Calculated properties

According to HISS, an O vacancy with added F near the interface of HfO2/SiO2 on Si0.75Ge0.25(001) strained to Si (0.1 Å into the amorphous SiO2 from interface 1, the upper (001) face of Si0.75Ge0.25 against SiO2) (remark: one site in one model; a metastable level in HSE06; the same calculation in HSE06 missed its lab check) has a (+1/0) charge transition level above the VBM of Si₀.₇₅Ge₀.₂₅ of 0.91 eV and a (0/-1) charge transition level above the VBM of Si₀.₇₅Ge₀.₂₅ of 0.64 eV. At the hybrid DFT (HSE06) level, V_Ge near the SiO₂/Si₀.₇₅Ge₀.₂₅(001) interface with Si₀.₇₅Ge₀.₂₅ coherently strained to Si (z = 6.3 Å into Si₀.₇₅Ge₀.₂₅, with z = 0 at interface 1, site surrounded by 1 Ge and 3 Si nearest neighbours) (remark: one site in one model; a nearby site is lower; a lower state of another sort isn't counted; not converged with the cell's size; this method missed its lab check) shows a (-1/-2) charge transition level above the VBM of Si₀.₇₅Ge₀.₂₅ of 0.75 eV, a CTL (-1/-2) depth below the Si₀.₇₅Ge₀.₂₅ CBM of 0.16 eV, a thermodynamic charge-state transition energy (-1/-2) measured from the valence band top of amorphous SiO₂ of 4.47 eV and a thermodynamic transition level (-1/-2), energy below the conduction band minimum of amorphous SiO₂ of 3.00 eV. At the hybrid DFT (HSE06) level, V_Si near the fully strained Si₀.₇₅Ge₀.₂₅/Si(001) heterointerface (4.8 Å from interface 1 on the Si₀.₇₅Ge₀.₂₅ side, site with 4 Si neighbors) (remark: one site in one model; a nearby site is lower; a lower state of another sort isn't counted; includes a wider rearrangement of the stack; this method missed its lab check) shows a (0/-1) charge transition level above the VBM of Si₀.₇₅Ge₀.₂₅ of 0.53 eV, a CTL (0/-1) depth below the Si₀.₇₅Ge₀.₂₅ CBM of 0.38 eV, an energy of the 0/-1 charge transition level above the valence-band maximum of silicon of 0.79 eV, a thermodynamic transition level (0/-1), energy below the conduction band minimum of Si of 0.34 eV, a (-1/-2) charge transition level above the VBM of Si₀.₇₅Ge₀.₂₅ of 0.66 eV and a CTL (-1/-2) depth below the Si₀.₇₅Ge₀.₂₅ CBM of 0.25 eV.